Simulation summary

Task: estimate the rev-vdW-DF2 result for the V$_{\mathrm{Al}}^{0}$ defect (next to 1 As and 3 P) in Al$_2$In$_2$P$_3$As (Cm, No. 8) (32-atom cell, from the pure elements) (remark: doubtful: it includes the strain energy of another functional's geometry).
Answer: E$_{form}$ 2.98 eV

Q: What does DFT-r2SCAN give for TaTlF$_6$(110) surface (Fm-3m, No. 225) (10.0 Å film)?
A: The electron affinity (EA) is 3.57 eV.

Q: What does N12-SX give for a (110) film of K2Li2SnTe4 (about 9 Å thick (on the ordered crystal's own axes))?
A: The calculated minimum direct band gap is 2.222 eV.

Task: estimate the DFT-PBEsol result for the As$_{\mathrm{Al}}^{0}$ defect (next to 1 As and 3 Sb) in Al$_4$In$_4$As$_3$Sb$_5$ (Cm, No. 8) (32-atom cell, from the pure elements).
Answer: E$_{form}$ 1.52 eV

Q: What does DFT-r2SCAN give for the V$_{\mathrm{Pt}}^{0}$ defect in ZnCuPt$_2$ (I4/mmm, No. 139) (32-atom cell)?
A: The DOS near E$_F$ (about ±0.4 eV) is 0.394 states/eV per atom.

Q: What does DFT-HSE06 give for a neutral Ga vacancy in Ru4Zn2GaGe (P4/mmm) (32-atom cell, from the pure elements) (remark: doubtful: it includes the strain energy of another functional's geometry)?
A: The E$_{form}$ is 4.83 eV.

Task: estimate the DFT-PBEsol result for AgPd$_3$Hf$_2$ (P4mm, No. 99).
Answer: lowest optical phonon frequency at Γ (imaginary shown as negative) 79.27 cm^-1

Task: estimate the PET-OMat-S (machine-learned potential) result for Au8Sn (I4/mmm).
Answer: incompressibility 116 GPa